Simulation summary

At the PBEsol+DMFT level, Pt₃Ni₇ (Amm2) shows a largest paramagnetic-state d-shell local moment at long times of 0.356 Bohr magnetons, a largest unscreened (instantaneous) d-shell local moment of 1.062 Bohr magnetons and a quasiparticle mass enhancement factor m*/mb of 1.988.